First-principles data

GaN channel with an amorphous PTaO5 dielectric; r2SCAN (remark: a learned potential made the glass); insulator density 4.31 g/cm³; insulator's optical permittivity 2.86
GaN channel with an amorphous B0.8Al0.2O1.5 dielectric; r2SCAN (remark: a learned potential made the glass); insulator density 1.84 g/cm³; insulator's optical permittivity 2.09